Computed values

orthorhombic VZrSi₂(100) slab in Pmn2₁, No. 31, 7.3 Å slab by DFT-LDA -> mean nearest-neighbour distance 2.444 angstrom, distance between the top and bottom atomic planes of the slab 5.727 angstrom, closest atom–atom distance 2.345 angstrom
tetragonal PdPtSi in I-4m2, No. 119, neutral antisite Pd on the Pt sublattice, 24 atoms per supercell, pure elements as reference by r²SCAN -> ΔEf 0.26 eV